Formula  Space group  Method  Energy of formation [eV per atom]
orthorhombic GaOF  Pmmn  r²SCAN+rVV10  -2.44
rhombohedral Hf₂Zr₃N  R3̄m  r2SCAN  -0.63